Computed values

crystal  case  functional  remark  result
α-cristobalite SiO2(101) with 4.9 single silanols per nm²  band of the Si-O stretch of OH bonded to Si (mixed with the bend of OH bonded to Si; motion of the slab's own bonds; 6 modes per cell) at the reacting site before the step O-H* + HfCp(NMe2)3 → O-Hf(C5H5)(NMe2)2* + HNMe2, 1.6 nm² cell  r2SCAN+rVV10  not checked against measurements  IR intensity per cell with the field normal to the surface 480 km/mol
Ge:S (Fd-3m, [S] = 3.4×10²⁰ cm⁻³, 0.781% of Ge sites)  periodic neutral impurities, r2SCAN lattice of the undoped host, spin-orbit coupling neglected, conduction band minimum taken at the L point  HSE06 on r2SCAN geometries  not checked against measurements; its carriers are neither clearly free nor bound  theoretical centre of gravity of the impurity band in the band gap above the top of the valence band 0.55 eV; theoretical lower edge of the in-gap impurity band relative to the VBM 0.03 eV; theoretical highest energy of the in-gap dopant band relative to the VB edge 0.83 eV; in-gap impurity band filling 68 %; weight of the in-gap impurity states on the S site 10 %; contribution of the atoms neighboring S to the in-gap impurity band 34 %